Within DFT (r2SCAN), intermetallic Ta3VFe2 in #123 is found to have a net moment of 0.00 μB per atom.
Within r²SCAN+U, Sr3MnSn2O9 in P-3m1 is found to have a net moment of 0.00 μB per atom.